Simulation summary

At the DFT-HSE06 level, TiMoAl4 (Amm2) shows a heat of formation of -0.33 eV/atom.